First-principles data

Compound, Symmetry, Case, Method, Result
(110) Mn₄FePtNi₄ surface, P4/m, thickness t = 18.8 Å, DFT (PBEsol), average DOS within approximately ±0.2 eV of the Fermi level 0.796 states/eV per atom; spin polarization near the Fermi level -39.38 %; highest spin magnetic moment among all atomic sites 3.889 μ_B
InSb₄Te₇, P3̄m1, -, rSCAN, average DOS within approximately ±0.4 eV of the Fermi level 0.234 states/eV per atom